{"compound": "copper magnesium tin telluride Cu2MgSnTe4", "space_group": "#121", "system": "n-type carriers", "method": "r2SCAN+SOC", "remark": "The undoped crystal's own electrons and holes change the coefficient by 10 μV/K or more up to 10¹⁹ per cm³ at 600 K and up to 10²⁰ at 900 K, and the second set's often at heavier doping and lower temperature too. Those values hang on the gap, and on giving electrons and holes the same relaxation time. r2SCAN usually makes a gap too narrow. HSE06 gives these bands a gap of 0.75 eV", "S at carrier concentration 1e+18 cm⁻³ and T = 900 K [uV/K]": -38, "S at carrier concentration 1e+19 cm⁻³ and T = 900 K [uV/K]": -115, "S at carrier concentration 1e+20 cm⁻³ and T = 900 K [uV/K]": -196, "S at carrier concentration 1e+21 cm⁻³ and T = 900 K [uV/K]": -89}